First-principles data

1. amorphous In-Ga-Zn-O (In:Ga:Zn = 2:1:1), 11 O atoms (those within 4 Å of the defect) at an O vacancy (charge 0; the missing O was bonded to 1 In, 1 Ga and 1 Zn; nearest metals Ga at 1.5 Å, In at 1.9 Å, Zn at 2.5 Å, Ga at 3.4 Å and Zn at 3.5 Å): r2SCAN (remark: not checked against measurements; a learned potential made the glass) mean initial-state O 1s binding-energy shift (relative to the same atoms without the defect) -0.06 eV
2. Ti substituting for Al at the Σ3 (111)[1-10] symmetric tilt grain boundary in CsCl-type NiAl, 7.04 solute atoms per nm²: r²SCAN + Landauer transport (remark: this method missed its lab check on pure metals' clean boundaries; may not be converged) specific resistance added to the clean boundary's 0.597 fΩ m², specific resistance 1.30 fΩ m², mean electron reflection probability 58.4 %, Landauer conductance per area 0.4500 ×10¹⁵ S/m²
3. GaN (0001) face covered with adsorbed hydrogen, reaction SiH2(g) + H* → SiH3* (insertion in a surface bond) at a surface Ga atom, H adatoms at 0.75 per surface atom, 1.05 nm² cell: transition-state theory on rev-vdW-DF2//r²SCAN+rVV10 (remark: not checked against measurements) log10 of the rate constant of crossing the barrier in s⁻¹ (from the adsorbed state, 700 °C) 10.3, log10 of the rate constant of crossing the barrier in s⁻¹ (from the adsorbed state, 900 °C) 10.8, log10 of the rate constant of crossing the barrier in s⁻¹ (from the adsorbed state, 1100 °C) 11.1
4. the reaction Ru(PF3)* → Ru* + PF3* on Ru(0001) precovered with 5.9 P per nm², 1.02 nm² cell: r²SCAN+rVV10//rev-vdW-DF2 (remark: the same calculation in rev-vdW-DF2 missed its lab check on clean surfaces' barriers; the surface itself rearranges; an adsorbed state may be short-lived; the barrier may be too low, as DFT didn't follow the whole path) reverse activation barrier from the separately adsorbed products 1.52 eV